First-principles data

Calculations on a (11-20) slab of Rb<sub>3</sub>Sc<sub>2</sub>Cl<sub>9</sub> [#167] (terminated by Rb<sub>2</sub>Cl<sub>2</sub> over RbCl) with r2SCAN+rVV10 yield a directionally averaged tensile surface stress of 0.0 N/m.
With r2SCAN+rVV10, we obtain for a (001) slab of C<sub>9</sub>H<sub>11</sub>Cd<sub>2</sub>NO<sub>13</sub> [#2] (terminated by H over 2 H (out of H<sub>2</sub>O), half a layer of H, O (out of H<sub>2</sub>O), O, HO and Cd) a directionally averaged tensile surface stress of -0.1 N/m.
With r2SCAN+rVV10, we obtain for a (101) slab of BaInP [#62] (terminated by BaP over Ba) a directionally averaged tensile surface stress of 0.9 N/m.
Calculations on a (110) slab of La<sub>3</sub>In<sub>5</sub> [#63] (terminated by In over In and 2 La) with r²SCAN yield a directionally averaged tensile surface stress of 0.3 N/m.
Calculations on the (001) surface of SrMgSn [Pnma] (ending in Sr over Sn) with r²SCAN yield a directionally averaged tensile surface stress of 0.4 N/m.
With r2SCAN+rVV10, we obtain for a (101) slab of ordered SnTe<sub>0.2</sub>Se<sub>0.8</sub> [#12] (terminated by Sn<sub>5</sub>TeSe<sub>4</sub> over Sn<sub>5</sub>TeSe<sub>4</sub>) a directionally averaged tensile surface stress of -0.2 N/m.
Calculations on a (001) slab of Sc<sub>4</sub>C<sub>2</sub>As [#63] (terminated by half a layer of ScAs over Sc) with r²SCAN yield a directionally averaged tensile surface stress of 0.5 N/m.
Calculations on a (10-11) slab of Nb<sub>5</sub>Si<sub>3</sub> [#193] (terminated by half a layer of Nb over Si) with r²SCAN yield a directionally averaged tensile surface stress of 0.0 N/m.